{"formula": "ordered Mg0.25Hg0.25Zn0.5S", "sg": "R3m", "xc": "DFT (PBEsol)", "remark": "without LO-TO splitting", "maximum zone-center phonon frequency (no LO-TO splitting) [cm-1]": 375}
{"formula": "La2AgIn3", "sg": "P3m1", "xc": "DFT (PBEsol)", "remark": "without LO-TO splitting", "maximum zone-center phonon frequency (no LO-TO splitting) [cm-1]": 157}
{"formula": "SrCa2Au", "sg": "P4mm", "xc": "PET-MAD-S 1.6 (machine-learned potential)", "remark": "without LO-TO splitting", "maximum zone-center phonon frequency (no LO-TO splitting) [cm-1]": 167}
{"formula": "Pd5AuAl6", "sg": "P2/m", "xc": "PET-OMAD-S (machine-learned potential)", "remark": "without LO-TO splitting", "maximum zone-center phonon frequency (no LO-TO splitting) [cm-1]": 326}
{"formula": "Ta8Ag", "sg": "I4/mmm", "xc": "DFT (PBEsol)", "remark": "without LO-TO splitting", "maximum zone-center phonon frequency (no LO-TO splitting) [cm-1]": 179}
{"formula": "ordered GeS0.4Se0.4Te0.2", "sg": "Cm", "xc": "DFT (PBEsol)", "remark": "without LO-TO splitting", "maximum zone-center phonon frequency (no LO-TO splitting) [cm-1]": 230}
{"formula": "MgLa2HfO6", "sg": "R-3", "xc": "DFT (PBEsol)", "remark": "without LO-TO splitting", "maximum zone-center phonon frequency (no LO-TO splitting) [cm-1]": 707}
{"formula": "Au6Ag2In", "sg": "C2/m", "xc": "PET-OMAD-S (machine-learned potential)", "remark": "without LO-TO splitting", "maximum zone-center phonon frequency (no LO-TO splitting) [cm-1]": 147}
{"formula": "La2Pd3Zn6", "sg": "P-62m", "xc": "PET-OMat-S (machine-learned potential)", "remark": "without LO-TO splitting", "maximum zone-center phonon frequency (no LO-TO splitting) [cm-1]": 205}
{"formula": "ordered GaP0.4Sb0.6", "sg": "R3m", "xc": "DFT (PBEsol)", "remark": "without LO-TO splitting", "maximum zone-center phonon frequency (no LO-TO splitting) [cm-1]": 349}
{"formula": "NiAuIn2", "sg": "P-3m1", "xc": "DFT (PBEsol)", "remark": "without LO-TO splitting", "maximum zone-center phonon frequency (no LO-TO splitting) [cm-1]": 226}
{"formula": "ordered PbS0.5Se0.5", "sg": "Pmn2_1", "xc": "MACE-MPA-0 (machine-learned potential)", "remark": "without LO-TO splitting", "maximum zone-center phonon frequency (no LO-TO splitting) [cm-1]": 203}
{"formula": "HfTi2SiO8", "sg": "Cmm2", "xc": "MACE-MPA-0 (machine-learned potential)", "remark": "without LO-TO splitting", "maximum zone-center phonon frequency (no LO-TO splitting) [cm-1]": 805}
{"formula": "V3W3Mo", "sg": "P-1", "xc": "DFT (PBEsol)", "remark": "without LO-TO splitting", "maximum zone-center phonon frequency (no LO-TO splitting) [cm-1]": 292}
{"formula": "TiPtAu", "sg": "P4/nmm", "xc": "PET-OMat-S (machine-learned potential)", "remark": "without LO-TO splitting", "maximum zone-center phonon frequency (no LO-TO splitting) [cm-1]": 256}
{"formula": "ZrNb2WN4", "sg": "P3m1", "xc": "DFT (PBEsol)", "remark": "without LO-TO splitting", "maximum zone-center phonon frequency (no LO-TO splitting) [cm-1]": 651}